First-principles data

formula	symmetry	system	method	remark	result
CHOH* → HCO* + H* on the Si-terminated Mo3Si(110) surface	-	-	RPBE//rev-vdW-DF2	not checked against measurements	surface reaction energy ΔE, each adsorbate in its own cell 0.01 eV
surface reaction Al(N(CH3)2)2(ads) + RhCl3(ads) → Al(N(CH3)2)2Cl(ads) + RhCl2(ads) on Al/Rh-terminated RhAl(110)	-	-	rev-vdW-DF2	this method puts whole depositions too far uphill	surface reaction energy ΔE, each adsorbate in its own cell -1.11 eV
Cr_Mo+V_Te defect complex in free-standing 2H-MoTe2 single layer	-	-	dielectric-dependent range-separated hybrid r²SCAN	such values missed their lab check	(+/0) level relative to the valence band maximum 0.49 eV; (+/0) level's depth below the conduction band minimum 1.42 eV; ε(+1/0) vs. vacuum -4.91 eV; (0/-) level relative to the valence band maximum 1.06 eV; (0/-) level's depth below the conduction band minimum 0.84 eV; ε(0/-1) vs. vacuum -4.34 eV
amorphous oxide with a metal composition of In:Ga:Zn = 5:1:3	-	O atom (bonded to 3 In; 3.80 Å from the defect) at an O vacancy (charge 0; the missing O was bonded to 3 In; nearest metals In at 2.0 Å, Zn at 2.2 Å, In at 2.4 Å, In at 2.5 Å and In at 2.9 Å)	LAK on r²SCAN geometries	such values missed their lab check; a learned potential made the glass; the structure isn't a minimum in HSE06; it may ionize in a larger cell	NQCC C_Q for ¹⁷O 6.09 MHz
amorphous indium gallium oxide with an atomic In:Ga ratio of 1:2	-	Ga atom (neighbours O at 1.81, 1.94, 1.94 and 2.07 Å; nearest metal Ga at 2.91 Å; 2.08 Å from the defect) at an O vacancy (charge +1; the missing O was bonded to 3 Ga; nearest metals Ga at 2.0 Å, Ga at 2.1 Å, Ga at 2.4 Å, Ga at 2.8 Å and Ga at 3.3 Å)	DFT-r2SCAN	a learned potential made the glass; this form is never the stable one in HSE06	s-orbital spin population in the atom's PAW sphere 0.030 electrons; on-site p spin magnetisation within the PAW radius 0.028 electrons; on-site d spin population (PAW sphere) 0.004 electrons
single H atom on a freestanding 1H-WS2 monolayer with one S vacancy in the top surface	-	-	RPBE-D3(0) on r²SCAN+rVV10 geometries	r2SCAN+rVV10 missed the one such barrier measured; partly strain, at r2SCAN+rVV10's lattice constant	barrier to pass through the sheet from where it lands (from above) 2.22 eV; barrier to pass through the sheet from where it lands (from below) 0.66 eV; energy of the membrane-crossing transition state relative to the separated atom and sheet -0.16 eV; energy relative to ½ H2 (at the transition state for passing through) 2.13 eV
amorphous-phase Ga2O3	-	Ga atom (neighbours O at 1.87, 1.88, 2.09 and 2.10 Å; H at 1.62 Å; nearest metal Ga at 3.03 Å; 1.62 Å from the defect) at an O vacancy holding two H (charge 0; as two H on metals; the missing O was bonded to 3 Ga; nearest metals Ga at 1.8 Å, Ga at 1.8 Å, Ga at 2.5 Å, Ga at 3.1 Å and Ga at 3.5 Å)	HSE06 ΔSCF on r²SCAN geometries	not checked against measurements; a learned potential made the glass	XPS chemical shift ΔEb of the Ga 2p level relative to its mean in the defect-free film 0.61 eV
bare Co(0001)	-	MoO2Cl2 adsorbed on a full inhibitor layer of ethanol (bound by EtOH → C2H5O* + ½ H2; 5.4 per nm²), 1.47 nm² cell	rev-vdW-DF2//r²SCAN+rVV10	not checked against measurements; it binds more strongly between the inhibitors; the adsorbed precursor is ionized, so this holds only at about one per cell	molecular adsorption energy (negative if bound) -0.69 eV
Si(OEt)4 adsorbed on Si(100)-(2×1), with one H on each dimer atom	-	molecular adsorption, coverage 0.85 nm⁻²	r²SCAN+rVV10	-	q_ads (Bader, net) -0.02 e; vacuum level shift upon adsorption -0.11 eV
(100)-oriented HfF4 surface	-	reaction Hf* + 4 F* + 2 CH3COOH(g) → Hf vacancy + HfF2(CH3COO)2(g) + 2 HF(g) at a top Hf atom (originally bonded to 6 F), 1.52 nm² supercell	RPBE//r²SCAN+rVV10	r2SCAN+rVV10 missed its lab check on which materials etch	total reaction energy per atom removed 1.40 eV
amorphous oxide with a metal composition of In:Ga:Zn = 3:1:2	-	In atom (bonded to 4 O; 3.01 Å from the defect) at an O vacancy holding one H (charge -1; as H on metal; the missing O was bonded to 3 In; nearest metals In at 1.5 Å, In at 2.2 Å, Ga at 2.5 Å, In at 2.7 Å and In at 3.5 Å)	LAK on r²SCAN geometries	such values missed their lab check, which had only other elements; a learned potential made the glass; it may ionize in a larger cell; metals trap two of the electrons, and in HSE06 such forms are almost never as stable as charge +1; includes a lasting rearrangement of the glass	C_Q(¹¹⁵In) 238 MHz
amorphous HfO2 with 6.7 OH per nm²	-	full inhibitor layer of (dimethylamino)trimethylsilane (bound by SiMe3(NMe2) + H* → SiC3H9* + C2H7N), 1.19 nm² cell, 2.5 molecules per nm²	r²SCAN+rVV10	one patch of a glass that a learned potential made; sensitive to the site	maximum pinhole diameter after loss of the most weakly bound molecule 5.1 angstrom; vdW surface coverage fraction 0.76; D_max of the openings in the layer 3.5 angstrom; mean molecular height above the surface, measured to the topmost atom 3.5 angstrom
InGaZnO4	P2/m	interstitial F next to interstitial F, Ga and Zn ordered in rows, charge -1, spin 1/2, about Cs symmetry, nucleus: Zn with 6 O at 2.00 to 2.29 Å, 2.24 Å from the atom with the most spin	r²SCAN on HSE06 geometries	this charge is never the stable one; the sign means little, as η is near 1	zinc-67 nuclear quadrupole coupling constant (NQCC) -9.53 MHz
RuH2(PF3)3 adsorbed on Ru(0001)	-	-	r²SCAN+rVV10//rev-vdW-DF2	the same calculation in rev-vdW-DF2 missed its lab check; some starts fell apart, so it may be short-lived	formation energy relative to Ru(s), HF(g), PH3(g) and H2(g) -9.72 eV
reaction PBr2(g) + e⁻ → PBr⁺(g) + Br(g) + 2e⁻	-	-	ωB97M-V//ωB97X-D3(BJ)	not checked against measurements	0 K thermochemical threshold energy 11.52 eV
CH3NCC(CH2)O adsorbed on δ-Ni2Si(100) (b < a < c setting) with Ni termination	-	-	rev-vdW-DF2	-	largest C-N bond length inside the adsorbate 1.46 angstrom
amorphous oxide with a metal composition of In:Ga:Zn = 3:1:1	-	O atom (bonded to 2 In and 1 Ga; 3.77 Å from the defect) at interstitial H (charge -1; as H on metal; nearest metals In at 1.8 Å, Ga at 1.8 Å, In at 3.1 Å, Ga at 3.1 Å and In at 3.4 Å)	HSE06 on r²SCAN geometries	such values missed their lab check; a learned potential made the glass; usually not the lowest form at this charge; the sign means little, as η is near 1	NQCC C_Q for ¹⁷O -4.35 MHz
gas-phase reaction Ge2H6 → GeH3 + GeH3	-	-	ωB97M(2)//PBE0-D3(BJ)	-	reaction enthalpy for bond cleavage at 298 K 293.4 kJ/mol
lone S atom on a single substrate-free layer of pristine 2D h-BN	-	-	RPBE-D3(0) on r²SCAN+rVV10 geometries	r2SCAN+rVV10 missed the one such barrier measured; bonds of the sheet break open; the atom probably desorbs more easily than it passes; partly strain, at r2SCAN+rVV10's lattice constant	activation energy for crossing the sheet from the site where it lands 5.92 eV
N vacancy near the interface of Si3N4 deposited on the polar faces of Al0.25Ga0.75N	-	5.8 Å into Al0.25Ga0.75N from interface 2, N-polarity (000-1) face of Al0.25Ga0.75N touching Si3N4, 2 bonds to Al and 2 to Ga	DFT-HSE06	one site in one model; this method missed its lab check	isotropic hyperfine coupling constant A_iso of the 69Ga nucleus with the most spin density, charge state 0 1958.8 MHz
amorphous gallium zinc oxide (Ga:Zn = 2:1 in atomic ratio) with interstitial hydrogen	-	charge +1, hydroxyl O bonded to Ga at 1.93 Å and Zn at 2.18 and 2.24 Å, next O at 2.1 Å from H	DFT-r2SCAN	a learned potential made the glass; this method's wavenumbers just missed their lab check	harmonic vibrational frequency of the O-H stretch 3668 cm-1; bond length d(O-H) 0.971 angstrom; Bader charge of H 0.59 e
hydroxyl-covered (0001) face of hexagonal La2O3 with an areal density of 10.0 OH nm⁻²	-	reaction O-H* + O-Hf(C5H5)(NMe2)2* → (O)2Hf(C5H5)(NMe2)* + HNMe2 (later ligand exchange; following O-H* + HfCp(NMe2)3 → O-Hf(C5H5)(NMe2)2* + HNMe2; the grafted Hf is bonded to one O and one OH of the surface), 1.20 nm² supercell	transition-state theory on r²SCAN+rVV10	this method missed its lab check on barriers; the products lie above the transition state	log10 of k in 1/s for the activated step at a temperature of 100 °C 10.5; log10 of k in 1/s for the activated step at a temperature of 200 °C 11.0; log10 of k in 1/s for the activated step at a temperature of 300 °C 11.3; log10 of k in 1/s for the activated step at a temperature of 400 °C 11.6
Al2O3/GaN(0001) interface with a nearby nitrogen vacancy	-	1.5 Å into the GaN from interface 1, the Ga face, (0001), of GaN against Al2O3, total charge +2, reaction: H in the N vacancy → the vacancy + H on a nearby anion	DFT-HSE06	one path at one site in one model; not checked against measurements	reaction energy, ΔE 0.05 eV
alpha-Al2O3	R-3c, rhombohedral	C_i defect, μ_tot(q = +1) = 1 μB, μ_tot(q = 0) = 0 μB, q = 0 in a metastable atomic configuration	DD-r²SCAN	one charge is never the lowest (negative U); such values missed their lab check	vertical emission energy for radiative capture of an electron by the defect in charge state +1 1.50 eV; vertical defect-to-conduction-band transition energy, initial charge 0 7.10 eV; Eem for hole capture at q = 0 (vertical, if radiative) 3.05 eV; vertical photoionization energy for hole emission from charge state +1 8.65 eV